DFT results

rock salt MgO, Al_Mg–Sc_Mg complex by r2SCAN meta-GGA => (+2/+1) defect level above the top of the valence band 5.02 eV
tetragonal chalcocite (Cu2S), Cu_i defect by DD-RSH-CAM => (+1/0) defect level above the top of the valence band 1.75 eV, (+1/0) defect level below the bottom of the conduction band 0.02 eV
2H-WSe2 (P6_3/mmc), Mg_i defect by r2SCAN+rVV10 with HSE06 band edges (remark: further charges may be stable) => (+2/+1) defect level above the top of the valence band 1.19 eV, (+2/+1) defect level below the bottom of the conduction band 0.31 eV
luzonite-type InGa3As4, Mg_Ga defect by HSE06 hybrid DFT => (0/−1) defect level above the top of the valence band 0.03 eV, (0/−1) defect level below the bottom of the conduction band 0.97 eV
SrAlF5 (P2_1/c), Be_Al defect, site 4e at 0.3 0.21 0.66 by HSE06 hybrid DFT => (+1/0) defect level above the top of the valence band 1.32 eV, (+1/0) defect level below the bottom of the conduction band 8.49 eV, (0/−1) defect level above the top of the valence band 1.43 eV, (0/−1) defect level below the bottom of the conduction band 8.39 eV
Sr3SnS4 (I4/mmm), (101) facet, top layer half a plane of SnS, then SrS, from the bulk band edges by HSE06 hybrid DFT => E_vac − E_CBM 3.0 eV
WMo2Se6 (P-6m2), (0001) facet, top layer Se, then Mo, Se and Se by r2SCAN+rVV10 => surface formation energy 0.1 J m⁻²
Y0.238Hf0.762NiAl (P-62m), random alloy by r2SCAN meta-GGA => atomic volume 16 Å3/atom
4H-AlN, Si_N defect, site 2a at 0 0 0.31 by HSE06 hybrid DFT (remark: further charges may be stable) => (+3/+2) defect level above the top of the valence band 1.36 eV, (+3/+2) defect level below the bottom of the conduction band 3.95 eV, (+2/+1) defect level above the top of the valence band 1.88 eV, (+2/+1) defect level below the bottom of the conduction band 3.42 eV, (+1/0) defect level above the top of the valence band 2.03 eV, (+1/0) defect level below the bottom of the conduction band 3.27 eV
Ag2HgSnTe2S2 (C2), La_Hg defect, in the growth that favours it most by r2SCAN+rVV10 with HSE06 band edges => formation energy (EF = Eg/2) 1.47 eV
Li16Ta2ON8 (R-3), (0001) surface, ending in 3 Li over 3 N, from the bulk band edges by r2SCAN meta-GGA => ionization potential 3.5 eV
GeBr2F10 (P2_1/c), (011) facet, top layer F (out of 3 F), then F, Br, F, F, 2 F (out of 3 F) and BrF by r2SCAN+rVV10 => surface formation energy 0.1 J m⁻²